Computed values

When Fe2CoRh (Fm-3m) is calculated with GGA-PBE, the net spin moment is 2.17 μ_B/atom. We ran GGA-PBEsol on HfNb₄SnC₄ (R3m) and found that its net spin moment is 0.00 μ_B/atom. We ran r²SCAN on Rb₂Bi₂Al₂O₇ (P3̄m1) and found that its net spin moment is 0.00 μ_B/atom. We ran r²SCAN on Yb₂IrIn₈ (P4/mmm) and found that its net spin moment is 0.00 μ_B/atom. When AgTmTe₂ (P3̄m1) is calculated with r2SCAN+rVV10 (remark: 4f moments left out), the net spin moment is 0.00 μ_B/atom. We ran r²SCAN on LiFe₂Ir₂P₁₂ (C2/m) and found that its net spin moment is 0.00 μ_B/atom. We ran GGA-PBEsol on PtGaAl (F4̄3m) and found that its net spin moment is 0.00 μ_B/atom. When Li₅AlB₄ (R3̄m) is calculated with r²SCAN, the net spin moment is 0.00 μ_B/atom. When CsTiCuBi₂ (I4̄m2) is calculated with GGA-PBE, the net spin moment is 0.00 μ_B/atom. When L12 ScRh₃ is calculated with r²SCAN, the net spin moment is 0.00 μ_B/atom. When CuHgAlBr₆ (P1) is calculated with r2SCAN+D4, the net spin moment is 0.00 μ_B/atom. We ran r²SCAN on CsYO2 (I-42d) and found that its net spin moment is 0.00 μ_B/atom. We ran r2SCAN+rVV10 on LiIO₂F₂ (P2₁) and found that its net spin moment is 0.00 μ_B/atom. When MnP-type PtSi is calculated with r²SCAN, the net spin moment is 0.00 μ_B/atom. When HfNCl (Pmmn) is calculated with HSE06+D3, the net spin moment is 0.00 μ_B/atom. When paraelectric LiNbO₃ is calculated with HSE, the net spin moment is 0.00 μ_B/atom. We ran r²SCAN on Ru₂Be₃ (P4/mbm) and found that its net spin moment is 0.00 μ_B/atom. When Y₆WO₁₂ (R3̄) is calculated with HSE, the net spin moment is 0.00 μ_B/atom. We ran r²SCAN on Y2Ni2In (Cmmm) and found that its net spin moment is 0.00 μ_B/atom. We ran GGA-PBEsol on PbThTe (P4/nmm) and found that its net spin moment is 0.00 μ_B/atom. We ran r²SCAN on Li2Si3B2O10 (I-42d) and found that its net spin moment is 0.00 μ_B/atom. We ran r²SCAN on CaNiGa₂ (Cmcm) and found that its net spin moment is 0.00 μ_B/atom. When LaCo₂Ge₂ (I4/mmm) is calculated with r²SCAN, the net spin moment is 0.00 μ_B/atom. When Mg₃Si₂Te₆ (P3̄1c) is calculated with r2SCAN+rVV10, the net spin moment is 0.00 μ_B/atom.